Simulation summary

Compound	Case	Method	Eckart transmission coefficient for the highest-energy transition state at 100 °C	Eckart transmission coefficient for the highest-energy transition state at 200 °C	Eckart transmission coefficient for the highest-energy transition state at 300 °C	Eckart transmission coefficient for the highest-energy transition state at 400 °C
the gas-phase protolysis ZrF3I + HI → ZrF2I2 + HF	-	ωB97M-V//ωB97X-D3(BJ)	1	1	1	1
gas-phase oxidative addition of CH4 at Ir(hfac)(CO) to form IrH(hfac)(CH3)(CO)	hfac: hexafluoroacetylacetonate	ωB97M-V//ωB97X-D3(BJ)	1	1	1	1